First-principles data

We ran r2SCAN on HSE06 geometries on a substitutional Pd impurity at the Zn site (Pd_Zn) in zinc oxide (charge -1, spin 1/2, about Cs symmetry, nucleus: Zn with 4 O at 1.95 to 1.98 Å, 2.96 Å from the atom with the most spin, mean of 2 alike) and found that its quadrupole coupling eQVzz/h of ⁶⁷Zn is -6.50 MHz and its net spin on the atom (in its Voronoi cell) is 0.010 electrons.